crystal & system & method & remark & ΔE$_{rxn}$ (separated reactants → adsorbed products) [eV] \\
\hline
a-HfO$_2$ (6.7 OH/nm²) & reaction Hf(NMe2)4 → HfC8H24N4(H)* (in which the surface's O-H bond parts, with what it took from the surface in brackets; Hf(NMe2)4 = tetrakis(dimethylamido)hafnium) at a full inhibitor layer of butyltrihydroxysilane (bound by Si(nBu)(OH)3 + OH* → SiC4H11O3* + H2O; 4.2 per nm²), slab cell with a surface area of 1.19 nm² & r2SCAN+rVV10 & not checked against measurements; one patch of a glass that a learned potential made; the reference layer relaxed to a lower form & -1.16 \\